Relaxed structures from a DFT study of the Si vacancy at the Frank partial of vacancy type in Si (Fd-3m)

They can include metastable forms and reference structures, such as a clean host or a free molecule. Learned potentials proposed many of the starting structures, and made any amorphous part.

The defect in the dipole's cell (Si615, charge +1, net moment 1 μB), relaxed in r2SCAN:
615
Lattice="21.269 -20.057 -2.2998 19.0102 20.057 1.6686 0 0 15.3992" pbc="T T T"
Si 34.03 -6.051 -0.572
Si 34.032 -3.655 -0.582
Si 29.588 -3.145 -0.588
Si 36.266 -2.792 -0.598
Si 31.851 -7.046 -0.531
Si 22.985 -13.385 -0.357
Si 23.02 -11.032 -0.365
Si 29.711 -10.6 -0.445
Si 25.25 -10.161 -0.395
Si 25.287 -7.801 -0.4
Si 20.731 -7.301 -0.363
Si 27.481 -6.809 -0.442
Si 20.731 -4.994 -0.365
Si 27.522 -4.434 -0.437
Si 16.355 -4.168 -0.351
Si 22.93 -4.217 -0.379
Si 18.632 -1.131 -0.381
Si 18.415 -17.28 -0.319
Si 20.694 -16.526 -0.335
Si 20.727 -14.175 -0.333
Si 16.154 -13.336 -0.289
Si 16.182 -10.973 -0.289
Si 18.466 -10.349 -0.327
Si 18.491 -8.029 -0.339
Si 14.02 -6.883 -0.294
Si 14.046 -4.546 -0.334
Si 22.747 -1.939 -0.326
Si 24.838 -1.091 -0.301
Si 11.752 -9.724 -0.19
Si 11.73 -7.331 -0.161
Si 24.779 1.178 -0.213
Si 7.36 -6.051 -0.083
Si 7.394 -3.633 -0.041
Si 9.666 -2.885 -0.048
Si 0.559 0.393 0.039
Si 2.811 -0.379 0.053
Si 7.315 0.439 0.132
Si 27.032 1.443 0.084
Si 9.554 -0.348 0.242
Si 30.589 0.357 1.183
Si 32.886 -2.875 1.344
Si 13.2 -1.365 1.264
Si 32.86 -0.443 1.274
Si 39.678 -0.38 1.323
Si 37.42 0.392 1.315
Si 30.705 -6.305 1.398
Si 30.699 -3.861 1.373
Si 15.479 -1.137 1.419
Si 30.546 2.869 1.396
Si 32.829 3.636 1.397
Si 32.884 6.051 1.422
Si 26.362 -13.258 1.538
Si 26.391 -10.881 1.524
Si 28.573 -9.884 1.485
Si 28.611 -7.494 1.478
Si 24.12 -7.141 1.532
Si 24.13 -4.812 1.532
Si 26.323 -3.904 1.507
Si 15.465 1.127 1.516
Si 28.53 7.336 1.495
Si 28.515 9.732 1.525
Si 21.848 -17.287 1.585
Si 24.11 -16.49 1.574
Si 17.298 -14.13 1.624
Si 24.132 -14.127 1.563
Si 19.578 -13.426 1.595
Si 19.614 -11.086 1.592
Si 21.868 -10.316 1.564
Si 15.074 -10.129 1.642
Si 21.896 -7.982 1.556
Si 15.093 -7.774 1.626
Si 17.389 -7.252 1.589
Si 17.427 -4.95 1.576
Si 19.652 -4.221 1.566
Si 12.975 -3.652 1.588
Si 19.645 -1.914 1.558
Si 26.114 -1.616 1.558
Si 21.792 -1.131 1.611
Si 17.576 1.949 1.592
Si 23.907 4.214 1.596
Si 26.188 4.646 1.611
Si 26.231 6.966 1.596
Si 21.778 8.047 1.639
Si 21.795 10.366 1.644
Si 24.075 10.991 1.612
Si 24.092 13.351 1.625
Si 12.79 -10.702 1.716
Si 21.775 1.169 1.683
Si 17.362 4.225 1.668
Si 12.778 4.411 1.733
Si 19.557 5.009 1.653
Si 19.543 7.316 1.665
Si 14.991 7.8 1.709
Si 15.022 10.161 1.718
Si 17.248 11.041 1.686
Si 17.278 13.393 1.691
Si 19.532 14.188 1.667
Si 19.56 16.539 1.679
Si 21.833 17.294 1.667
Si 8.416 -6.995 1.826
Si 10.662 -6.368 1.787
Si 10.669 -3.948 1.835
Si 23.933 1.933 1.764
Si 12.802 6.788 1.752
Si 10.559 10.6 1.779
Si 3.975 -3.548 1.916
Si 6.248 -2.801 1.902
Si 3.988 2.801 1.949
Si 10.693 3.142 1.931
Si 6.225 3.659 1.937
Si 6.235 6.054 1.91
Si 8.415 7.052 1.877
Si 6.196 -0.388 2.032
Si 3.955 0.408 1.987
Si 27.401 0.25 2.154
Si 10.577 0.676 2.225
Si 29.467 -0.554 3.114
Si 12.627 -0.116 3.132
Si 36.267 -2.793 3.246
Si 36.266 -0.399 3.226
Si 34.01 0.395 3.201
Si 31.857 -7.061 3.304
Si 34.031 -6.053 3.275
Si 34.036 -3.657 3.262
Si 29.52 -3.088 3.287
Si 33.99 2.81 3.298
Si 36.268 3.562 3.279
Si 29.71 -10.601 3.404
Si 25.285 -7.801 3.449
Si 27.476 -6.805 3.414
Si 27.499 -4.428 3.431
Si 16.477 -1.9 3.364
Si 14.252 1.582 3.435
Si 29.403 3.767 3.362
Si 29.503 6.27 3.399
Si 31.777 6.938 3.358
Si 18.417 -17.28 3.525
Si 20.695 -16.525 3.512
Si 20.728 -14.175 3.514
Si 22.986 -13.385 3.491
Si 23.021 -11.032 3.483
Si 18.484 -10.323 3.519
Si 25.25 -10.161 3.454
Si 18.521 -7.995 3.508
Si 20.771 -7.246 3.484
Si 20.797 -4.919 3.482
Si 14.045 -4.548 3.514
Si 16.354 -4.169 3.497
Si 23.02 -4.101 3.469
Si 22.928 -1.774 3.525
Si 18.621 -1.132 3.464
Si 25.102 -0.918 3.524
Si 18.593 1.167 3.521
Si 25.518 1.518 3.473
Si 27.009 3.54 3.521
Si 25.161 7.794 3.541
Si 25.165 10.137 3.533
Si 27.443 10.672 3.463
Si 16.162 -13.324 3.552
Si 16.195 -10.956 3.558
Si 14.02 -6.884 3.554
Si 20.741 1.941 3.583
Si 13.979 3.863 3.633
Si 20.658 4.247 3.571
Si 16.166 4.816 3.603
Si 22.872 4.968 3.551
Si 16.159 7.143 3.625
Si 22.878 7.269 3.561
Si 18.383 7.996 3.597
Si 18.4 10.329 3.605
Si 13.878 10.882 3.648
Si 20.652 11.103 3.576
Si 13.904 13.259 3.646
Si 20.68 13.441 3.585
Si 16.13 14.135 3.619
Si 22.957 14.147 3.56
Si 16.147 16.499 3.621
Si 18.405 17.3 3.607
Si 11.752 -9.725 3.656
Si 11.729 -7.333 3.685
Si 11.664 7.486 3.689
Si 11.7 9.876 3.69
Si 7.36 -6.052 3.767
Si 7.394 -3.634 3.809
Si 9.666 -2.886 3.802
Si 9.547 3.889 3.85
Si 9.556 6.319 3.8
Si 2.81 -0.379 3.9
Si 0.557 0.392 3.882
Si 7.363 2.875 3.865
Si 7.315 0.439 3.982
Si 9.553 -0.349 4.092
Si 13.199 -1.367 5.114
Si 32.886 -0.441 5.104
Si 30.591 0.358 5.086
Si 30.713 -6.327 5.223
Si 30.721 -3.895 5.181
Si 32.895 -2.876 5.184
Si 39.683 -0.38 5.166
Si 37.428 0.392 5.15
Si 32.831 3.638 5.23
Si 28.572 -9.885 5.334
Si 28.609 -7.495 5.328
Si 15.479 -1.139 5.268
Si 30.542 2.875 5.269
Si 32.89 6.058 5.266
Si 28.537 7.336 5.342
Si 21.848 -17.287 5.434
Si 24.109 -16.49 5.423
Si 24.132 -14.127 5.413
Si 19.58 -13.422 5.441
Si 26.361 -13.258 5.387
Si 19.617 -11.081 5.439
Si 26.391 -10.881 5.373
Si 21.872 -10.309 5.41
Si 21.903 -7.972 5.406
Si 17.411 -7.23 5.435
Si 24.128 -7.125 5.378
Si 17.445 -4.932 5.418
Si 24.14 -4.79 5.395
Si 19.671 -4.209 5.408
Si 26.32 -3.837 5.37
Si 12.975 -3.653 5.437
Si 19.67 -1.904 5.38
Si 21.824 -1.128 5.437
Si 15.465 1.125 5.364
Si 21.915 1.169 5.434
Si 17.576 1.948 5.434
Si 24.132 1.88 5.426
Si 26.253 6.912 5.45
Si 28.514 9.732 5.368
Si 17.299 -14.127 5.469
Si 15.111 -10.088 5.49
Si 15.118 -7.743 5.472
Si 26.209 -1.518 5.486
Si 17.365 4.224 5.514
Si 23.941 4.173 5.474
Si 26.221 4.573 5.495
Si 19.562 5.008 5.5
Si 19.545 7.314 5.515
Si 21.781 8.043 5.491
Si 21.797 10.363 5.494
Si 17.246 11.042 5.535
Si 24.076 10.99 5.466
Si 17.276 13.395 5.539
Si 24.093 13.35 5.477
Si 19.531 14.189 5.515
Si 19.558 16.539 5.527
Si 21.832 17.294 5.516
Si 12.837 -10.641 5.565
Si 10.661 -6.37 5.636
Si 12.775 4.414 5.582
Si 12.8 6.793 5.601
Si 14.989 7.803 5.558
Si 15.02 10.163 5.566
Si 10.562 10.591 5.621
Si 8.416 -6.998 5.674
Si 10.669 -3.95 5.684
Si 8.414 7.051 5.727
Si 3.974 -3.546 5.764
Si 6.248 -2.801 5.751
Si 3.954 0.408 5.836
Si 3.987 2.801 5.798
Si 10.693 3.142 5.781
Si 6.225 3.659 5.786
Si 6.234 6.053 5.76
Si 6.195 -0.387 5.882
Si 27.909 0.017 6.057
Si 10.575 0.676 6.075
Si 29.802 -0.823 7.047
Si 12.626 -0.116 6.98
Si 34.045 0.393 7.034
Si 34.033 -6.055 7.123
Si 34.04 -3.661 7.108
Si 36.271 -2.793 7.093
Si 36.291 -0.399 7.064
Si 33.995 2.81 7.138
Si 36.272 3.564 7.122
Si 31.856 -7.057 7.152
Si 29.646 -3.238 7.16
Si 16.497 -1.893 7.204
Si 29.614 3.993 7.22
Si 29.622 6.406 7.25
Si 31.864 7.026 7.209
Si 22.986 -13.382 7.339
Si 23.021 -11.028 7.331
Si 29.709 -10.6 7.254
Si 25.25 -10.157 7.301
Si 25.288 -7.795 7.299
Si 20.747 -7.286 7.336
Si 27.475 -6.792 7.261
Si 20.75 -4.977 7.335
Si 27.517 -4.41 7.283
Si 16.364 -4.161 7.342
Si 22.953 -4.198 7.328
Si 18.648 -1.131 7.297
Si 18.658 1.169 7.324
Si 14.249 1.583 7.279
Si 27.444 10.668 7.311
Si 18.418 -17.278 7.373
Si 20.695 -16.524 7.36
Si 20.728 -14.172 7.362
Si 16.178 -13.319 7.406
Si 16.198 -10.955 7.408
Si 18.481 -10.335 7.37
Si 18.506 -8.015 7.358
Si 14.029 -6.873 7.403
Si 14.054 -4.539 7.362
Si 22.836 -1.913 7.362
Si 24.957 -1.081 7.403
Si 20.825 1.938 7.36
Si 27.318 3.701 7.426
Si 20.654 4.238 7.418
Si 16.167 4.817 7.449
Si 22.863 4.944 7.405
Si 22.892 7.25 7.398
Si 25.173 7.773 7.385
Si 18.382 7.997 7.445
Si 25.17 10.12 7.378
Si 20.652 11.103 7.424
Si 20.679 13.442 7.433
Si 22.956 14.148 7.409
Si 11.763 -9.709 7.507
Si 11.738 -7.321 7.536
Si 24.949 1.184 7.486
Si 13.98 3.864 7.48
Si 16.158 7.144 7.473
Si 11.663 7.486 7.539
Si 11.699 9.876 7.539
Si 18.399 10.329 7.453
Si 13.878 10.881 7.498
Si 13.904 13.258 7.494
Si 16.129 14.135 7.468
Si 16.148 16.498 7.467
Si 18.405 17.3 7.455
Si 7.36 -6.052 7.616
Si 7.394 -3.634 7.658
Si 9.666 -2.886 7.651
Si 2.809 -0.378 7.748
Si 0.557 0.393 7.729
Si 7.362 2.875 7.715
Si 9.546 3.888 7.7
Si 9.556 6.319 7.651
Si 7.315 0.439 7.834
Si 27.221 1.409 7.775
Si 9.556 -0.348 7.944
Si 30.784 0.349 8.906
Si 32.926 -2.884 9.046
Si 13.208 -1.364 8.959
Si 32.999 -0.444 8.97
Si 39.687 -0.379 9.016
Si 37.436 0.394 9.002
Si 30.733 -6.359 9.102
Si 30.769 -3.947 9.086
Si 15.489 -1.138 9.107
Si 30.613 2.906 9.101
Si 32.879 3.655 9.089
Si 32.914 6.077 9.119
Si 26.36 -13.257 9.236
Si 26.389 -10.88 9.223
Si 28.57 -9.883 9.183
Si 28.609 -7.492 9.179
Si 24.127 -7.133 9.233
Si 24.136 -4.804 9.245
Si 26.324 -3.849 9.229
Si 19.655 -1.915 9.233
Si 15.49 1.127 9.189
Si 17.608 1.946 9.245
Si 28.553 7.364 9.195
Si 28.524 9.75 9.222
Si 21.844 -17.286 9.285
Si 24.106 -16.489 9.273
Si 17.309 -14.124 9.324
Si 24.129 -14.126 9.262
Si 19.587 -13.422 9.294
Si 19.619 -11.082 9.291
Si 21.873 -10.313 9.262
Si 15.109 -10.092 9.341
Si 21.9 -7.979 9.258
Si 15.113 -7.746 9.323
Si 17.404 -7.237 9.286
Si 17.432 -4.939 9.27
Si 19.652 -4.221 9.261
Si 12.979 -3.65 9.286
Si 21.804 -1.144 9.284
Si 21.76 1.157 9.334
Si 23.95 4.197 9.331
Si 26.248 4.586 9.346
Si 19.557 5.003 9.346
Si 26.265 6.918 9.309
Si 21.786 8.036 9.328
Si 21.799 10.358 9.337
Si 24.078 10.985 9.309
Si 24.093 13.347 9.323
Si 12.835 -10.642 9.416
Si 26.117 -1.553 9.366
Si 23.903 1.925 9.395
Si 17.364 4.219 9.359
Si 12.777 4.413 9.431
Si 12.8 6.791 9.45
Si 19.549 7.311 9.358
Si 14.989 7.801 9.407
Si 15.02 10.161 9.415
Si 17.246 11.042 9.383
Si 17.276 13.395 9.387
Si 19.53 14.189 9.363
Si 19.558 16.54 9.375
Si 21.832 17.296 9.365
Si 8.418 -6.991 9.525
Si 10.664 -6.364 9.486
Si 10.672 -3.945 9.533
Si 10.561 10.594 9.469
Si 3.973 -3.546 9.613
Si 6.247 -2.801 9.601
Si 3.985 2.801 9.649
Si 10.695 3.141 9.63
Si 6.223 3.659 9.636
Si 6.233 6.053 9.61
Si 8.413 7.052 9.577
Si 6.192 -0.388 9.732
Si 3.949 0.408 9.687
Si 27.714 0.151 9.784
Si 10.588 0.675 9.927
Si 29.716 -0.689 10.737
Si 12.648 -0.109 10.827
Si 36.284 -2.793 10.95
Si 36.321 -0.398 10.931
Si 34.095 0.402 10.906
Si 31.871 -7.079 11.02
Si 34.041 -6.06 10.978
Si 34.057 -3.665 10.969
Si 29.597 -3.161 10.972
Si 34.02 2.818 11
Si 36.288 3.569 10.979
Si 29.711 -10.603 11.102
Si 27.476 -6.799 11.116
Si 27.512 -4.421 11.132
Si 16.481 -1.899 11.055
Si 18.626 -1.134 11.146
Si 14.284 1.584 11.12
Si 29.615 3.977 11.059
Si 29.62 6.399 11.095
Si 31.863 7.025 11.059
Si 18.418 -17.279 11.234
Si 20.695 -16.525 11.216
Si 20.727 -14.175 11.217
Si 22.986 -13.385 11.192
Si 23.02 -11.033 11.184
Si 18.476 -10.342 11.221
Si 25.25 -10.162 11.154
Si 18.498 -8.022 11.209
Si 25.287 -7.803 11.151
Si 20.737 -7.297 11.186
Si 20.737 -4.99 11.185
Si 14.046 -4.544 11.213
Si 16.353 -4.167 11.194
Si 22.937 -4.212 11.174
Si 22.778 -1.931 11.228
Si 18.574 1.166 11.194
Si 20.714 1.941 11.244
Si 22.861 4.975 11.248
Si 25.171 7.789 11.232
Si 25.17 10.131 11.227
Si 27.446 10.679 11.163
Si 16.174 -13.324 11.257
Si 16.193 -10.961 11.259
Si 14.023 -6.879 11.254
Si 24.884 -1.102 11.273
Si 27.312 3.691 11.28
Si 13.981 3.861 11.328
Si 20.651 4.245 11.265
Si 16.165 4.812 11.296
Si 16.16 7.14 11.32
Si 22.884 7.272 11.253
Si 18.383 7.994 11.29
Si 18.399 10.327 11.3
Si 13.879 10.88 11.347
Si 20.652 11.1 11.268
Si 13.906 13.257 11.344
Si 20.679 13.44 11.28
Si 16.131 14.135 11.317
Si 22.955 14.148 11.256
Si 16.15 16.498 11.317
Si 18.406 17.301 11.304
Si 11.759 -9.713 11.358
Si 11.733 -7.324 11.387
Si 24.856 1.164 11.365
Si 11.664 7.486 11.388
Si 11.7 9.877 11.388
Si 7.361 -6.05 11.467
Si 7.395 -3.633 11.509
Si 9.668 -2.885 11.502
Si 9.547 3.888 11.549
Si 9.556 6.319 11.499
Si 2.805 -0.379 11.601
Si 0.55 0.393 11.585
Si 27.119 1.407 11.648
Si 7.363 2.875 11.564
Si 7.316 0.439 11.681
Si 9.557 -0.349 11.791
Si 30.722 0.36 12.706
Si 13.212 -1.363 12.812
Si 32.952 -0.435 12.791
Si 30.721 -6.331 12.935
Si 30.738 -3.901 12.9
Si 32.911 -2.874 12.884
Si 39.684 -0.379 12.88
Si 37.431 0.393 12.875
Si 30.602 2.904 12.947
Si 32.87 3.653 12.939
Si 28.574 -9.889 13.033
Si 28.616 -7.501 13.024
Si 15.493 -1.139 12.968
Si 32.909 6.073 12.969
Si 28.546 7.357 13.041
Si 21.848 -17.287 13.137
Si 24.109 -16.49 13.124
Si 24.132 -14.126 13.114
Si 19.577 -13.428 13.147
Si 26.362 -13.258 13.088
Si 19.611 -11.088 13.143
Si 26.391 -10.882 13.074
Si 21.868 -10.319 13.114
Si 21.893 -7.986 13.108
Si 17.396 -7.244 13.137
Si 24.12 -7.14 13.082
Si 17.424 -4.946 13.122
Si 24.125 -4.812 13.09
Si 19.642 -4.227 13.112
Si 26.312 -3.859 13.075
Si 12.978 -3.649 13.137
Si 19.619 -1.921 13.089
Si 21.757 -1.144 13.141
Si 15.477 1.127 13.064
Si 17.589 1.948 13.136
Si 28.52 9.745 13.071
Si 17.296 -14.132 13.178
Si 15.101 -10.1 13.192
Si 15.106 -7.754 13.174
Si 26.078 -1.567 13.209
Si 21.694 1.155 13.19
Si 23.82 1.942 13.239
Si 17.358 4.223 13.21
Si 23.93 4.21 13.173
Si 26.23 4.597 13.184
Si 19.549 5.009 13.191
Si 26.254 6.928 13.154
Si 19.544 7.315 13.21
Si 21.777 8.051 13.18
Si 21.795 10.369 13.189
Si 17.247 11.041 13.233
Si 24.074 10.996 13.156
Si 17.275 13.394 13.238
Si 24.092 13.355 13.172
Si 19.531 14.187 13.213
Si 19.556 16.539 13.227
Si 21.83 17.294 13.215
Si 12.827 -10.652 13.266
Si 10.663 -6.367 13.338
Si 12.778 4.412 13.28
Si 12.8 6.792 13.3
Si 14.991 7.8 13.256
Si 15.02 10.161 13.266
Si 10.568 10.58 13.329
Si 8.418 -6.995 13.376
Si 10.672 -3.946 13.385
Si 8.414 7.05 13.425
Si 3.974 -3.546 13.464
Si 6.248 -2.8 13.451
Si 3.951 0.408 13.536
Si 3.985 2.801 13.498
Si 10.695 3.141 13.48
Si 6.224 3.659 13.485
Si 6.233 6.054 13.459
Si 6.194 -0.387 13.581
Si 27.664 0.139 13.65
Si 10.58 0.675 13.774
Si 29.682 -0.678 14.562
Si 12.633 -0.115 14.679
Si 36.266 -0.397 14.789
Si 34.009 0.393 14.767
Si 36.269 3.561 14.834
Si 16.485 -1.899 14.919
Si 33.989 2.81 14.857
Si 29.589 3.967 14.904
Si 29.606 6.388 14.944
Si 31.85 7.014 14.909
Si 14.258 1.583 14.981
Si 27.443 10.671 15.014
Si 18.597 1.169 15.075
Si 20.743 1.947 15.138
Si 27.279 3.718 15.121
Si 20.634 4.25 15.112
Si 22.834 4.985 15.084
Si 22.874 7.281 15.103
Si 25.155 7.805 15.07
Si 18.382 7.996 15.144
Si 25.163 10.143 15.073
Si 20.652 11.103 15.123
Si 20.679 13.442 15.133
Si 22.956 14.148 15.108
Si 13.981 3.864 15.18
Si 16.168 4.815 15.151
Si 16.159 7.143 15.173
Si 11.666 7.484 15.243
Si 11.702 9.874 15.249
Si 18.399 10.329 15.152
Si 13.88 10.879 15.2
Si 13.907 13.256 15.201
Si 16.132 14.134 15.171
Si 16.15 16.498 15.175
Si 18.407 17.299 15.16
Si 9.556 6.319 15.35
Si 7.363 2.875 15.413
Si 9.547 3.889 15.399
